Computed values

Compound	Space group	Case	Method	Remark	Result	experiment
Sc₄TaS₂	Cmcm	-	PET-MAD-S 1.6 (machine-learned potential)	-	elastic-constant Debye temperature TD 375.9 K	-
La₆ZnIn	I4/mmm	(100) surface plane, d_slab = 7.9 Å	PBEsol	-	surface formation energy 0.79 J/m²	-
CaBe2Ge2-type ThCo₂P₂	-	-	PBEsol	-	a-axis length 3.979 Å; c-axis length 9.025 Å; crystal density 9.575 g cm⁻³; average distance from each atom to its closest neighbor 2.417 Å; separation of the closest pair of atoms 2.228 Å	-
Sc₂S₃	-	Bi_S (3-fold site) in a sheet, 1-in-21 replacement	HSE06	doubtful	CBM depth below vacuum 5.12 eV	-
Ba2CaB2Se6	C2/m	-	r²SCAN	-	mh* (harmonic average over directions) 0.595 mₑ	-
Ba₂SiO₂S₂	P2₁/m	Cl_S (5-fold site), 1-in-8 replacement	MS2	doubtful: it includes the strain energy of another functional's geometry	substitutional energy 1.02 eV	-
Sc₂AuAl₃	P6₃/mmc	(101̄0) surface plane, d_slab = 4.6 Å	BEEF-vdW	doubtful: it includes the strain energy of another functional's geometry	surface formation energy 1.39 J/m²	-
CuBC4N4	P-43m	Zn substituting for N, 1 in 16	rMS-RPBEl	-	net spin magnetization integrated over the cell 3 Bohr magnetons; largest local magnetic moment (spin contribution) 0.900 Bohr magnetons	-
Ba₃Sr₃Ca	P6₃/m	-	vdW-DF-cx	-	computed Eg 0.00 eV	-
AuSnSb	P213	(001) surface, 10.0 Å film	r²SCAN+SOC	-	density of states within about 0.2 eV of the Fermi energy 0.306 states/eV per atom	-
CdHg₃S₂TeSe	Imm2	-	r²SCAN	-	a-axis length 8.702 Å; unit-cell edge length b 8.715 Å; c-axis length 12.29 Å; crystal density 7.021 g cm⁻³; average distance from each atom to its closest neighbor 2.625 Å; average distance from Cd to its 4 nearest neighbors 2.655 Å	-
Rh₂B	Pnnm	(001) surface plane, d_slab = 9.4 Å	rev-vdW-DF2	-	vacuum work function 5.31 eV	-
K₂AuSb	Cmcm	-	vdW-DF-C09	-	computed maximum gap around the Fermi energy 0.962 eV; computed gap between the highest occupied and lowest unoccupied levels 0.962 eV	-
SrPtTeO₆	P312	-	HSE06	-	a-axis length 5.209 Å; c-axis length 5.414 Å; crystal density 6.607 g cm⁻³; average distance from each atom to its closest neighbor 2.007 Å; separation of the closest pair of atoms 1.934 Å	-
fully lithiated graphite (LiC₆)	-	(101̄0) surface plane, d_slab = 7.5 Å	WC	-	computed Eg 0.00 eV	bulk LiC6 (P6/mmm): band gap = 0 eV (a metal, no gap)
Cs3RbTeSSe4	Cm	-	PBE0	doubtful: it includes the strain energy of another functional's geometry	formation energy referenced to the Cm phases of Rb₄TeSSe₄ and Cs₄TeSSe₄ 7.460 meV/atom	-